Computed values

| formula | symmetry | theory | remark | result |
|---|---|---|---|---|
| Hf6CoGa2 | P-62m | DFT-r2SCAN | the magnetic order is undecided | magnetic moment 0.0 μ_B/atom |
| cubic Pb₈Ti₇VO₂₄ | Pm3̄m | DFT-HSE06 | - | calculated VBM–CBM gap 2.3 eV |
| thortveitite-type indium disilicate | - | DFT-HSE06 | or more | smallest HSE06-calculated vertical energy difference between the electron band and the next band near the CB edge 3 eV |
| tetragonal Mg₂₄Zn₄Ni₃SnO₃₂ | I4/mmm | r2SCANh | - | heat of formation -2.6 eV atom⁻¹ |
| orthorhombic Na₄Ba₃As₄ | Immm | r2SCAN+rVV10 | - | heat of formation -1.0 eV atom⁻¹ |
| ZnInAsTe | R3m | DFT-HSE06 | - | calculated VBM–CBM gap 1.0 eV |
| chalcopyrite zinc silicon phosphide | I4̄2d | the study of doping limits (r2SCAN, against HSE06's band edges) | - | n-type pinning energy below the CBM -0.05 eV; E_pin(p-type) − E_VBM -0.06 eV; lesser of the p-type doping limit above EV and the n-type doping limit below EC -0.06 eV |
| (110)-oriented Heusler Cu₂TiAl surface | - | the study of adsorption in HSE06+D4 (starting from r2SCAN's structures) | - | H adsorption energy (HSE06+D4) -0.91 eV |
| Bi(N3)3 | R-3 | r2SCAN+rVV10 | - | calculated minimum direct band gap 2.88 eV |
| (100)-oriented orthorhombic Ba₃SnO₄ surface | Pnma | DFT-r2SCAN | may be polar | E_surf 0.6 J m⁻² |
| (152)-oriented orthorhombic GaAl₄As₅ surface | Imm2 | DFT-r2SCAN | - | E_surf 0.8 J m⁻² |
| LiMoSbO6 | Pna21 | DFT-HSE06 | - | calculated minimum direct band gap 3.90 eV |